Simulation summary

Q: What does GGA-PBEsol give for ThSiS4 (101) in I4_1/a?
A: The surface formation energy is 0.35 J/m².

Task: estimate the r2SCAN+rVV10 result for SrY2ThTe6 in C2/m.
Answer: B_0 27 GPa

Q: What does r²SCAN give for Pr4Ru3Rh12Hg9B8 in P6mm?
A: The theoretical density is 11.03 g/cm^3, the formation energy ΔE_cp relative to the most competing phases is 60 meV atom⁻¹ and the DOS at E_F is 0.44 per eV per atom.

Q: What does r2SCAN+rVV10 give for the (10-2) surface of Sn2GeO6 in P21/c?
A: The IP is 8.33 eV.

Task: estimate the GGA-PBEsol result for BaSc6Te8 in P2/m.
Answer: surface energy γ of the lowest-energy face in its most stable termination 0.40 J/m²

Task: estimate the r2SCAN+rVV10 result for CsRbSc2O4 in P4/nmm.
Answer: ΔE_f -2.96 eV/atom

Q: What does DD-RSH-CAM give for Ca2PN3 in Cmce?
A: The calculated energy band gap is 4.67 eV.

Task: estimate the HSE result for Rb3La2Ta3O12 in Ia-3d.
Answer: calculated minimum direct band gap 6.04 eV, calculated E_g (with SOC) 6.02 eV, theoretical density 5.61 g/cm^3 and formation energy ΔE_cp relative to the most competing phases 35 meV atom⁻¹

Q: What does r²SCAN give for Ag7PdF4 in P2/m?
A: The theoretical density is 8.86 g/cm^3, the formation energy ΔE_cp relative to the most competing phases is 24 meV atom⁻¹, the crystal binding energy relative to isolated atoms is 3.10 eV/atom and the DOS at E_F is 0.11 per eV per atom.

Task: estimate the r²SCAN result for Cu3Ti4Te8 in P-3m1.
Answer: average volume per atom 23.3 Å³/atom

Task: estimate the r²SCAN result for the (001) surface of Lu3Mg2GaGe2O12 in I41/acd (remark: may be polar).
Answer: surface formation energy 2.03 J/m²

Q: What does a fit to the RPA's screening (on r2SCAN's bands) give for K3SbO in P1?
A: The inverse range of the dielectric screening is 1.06 Å⁻¹.